AgHgRhF₆ [P3̄1c]
functional: r²SCAN
average volume per atom: 14.7 Å^3/atom

C₁₅H₁₉AuClN₃O [P2₁]
functional: r2SCAN+rVV10
average volume per atom: 9.8 Å^3/atom

BaScAsH₂ [Cmcm]
functional: r²SCAN
average volume per atom: 18.8 Å^3/atom

Mg₅Ga₂Sn₂ [Cmce]
functional: r²SCAN
average volume per atom: 21.9 Å^3/atom

Ba₂RhIrO₆ [C2/m]
functional: r²SCAN
average volume per atom: 13.8 Å^3/atom

Mn2FeNiN [P4/mmm]
functional: r²SCAN
average volume per atom: 11.6 Å^3/atom

La₃PdAu₃ [Imm2]
functional: r²SCAN
average volume per atom: 26.2 Å^3/atom

Zr₅Sb₃Se [P6₃/mcm]
functional: r²SCAN
average volume per atom: 21.5 Å^3/atom